First-principles data

rhombohedral V₃PaO₆ (No. 146) by DFT (r2SCAN) -> formation energy per atom -2.9 eV/atom